{"compound": "undercoordinated C atom with three Si neighbours near the interface of 4H-SiC/SiO2 on the polar faces of the 4H-SiC", "system": "0.8 Å into the 4H-SiC from interface 2, the C face, (000-1), of 4H-SiC against SiO2, total charge 0, reaction: C-H → bare C + H on a nearby anion", "method": "r²SCAN + transition-state theory with a kT/h prefactor", "remark": "one path at one site in one model; the same calculation in HSE06 missed its lab check", "order of magnitude, log10(k/s⁻¹), of the forward rate with zero-point vibrational energy correction at 125 °C": -19.1, "order of magnitude, log10(k/s⁻¹), of the forward rate with zero-point vibrational energy correction at 400 °C": -5.8}